{"formula": "Ti substituting for Ni at the coincidence interface of Si-terminated NiSi2(111) with O-terminated α-quartz SiO2(0001)", "case": "substituting on the most compressed Ni site, one solute atom per 0.88 nm², matched at 7:4 surface cells, rotated by 19.1°, SiO2 strained by 2.4% and 2.4%", "xc": "r2SCAN", "remark": "not checked against measurements; an idealized interface, with no sites tried inside the SiO2; the partner has distorted; the two sides sheared, so it depends on the coverage", "segregation energy from its most stable form, off the lattice sites beside an empty Ni site, in bulk NiSi2 (negative if bound) [eV]": -0.07}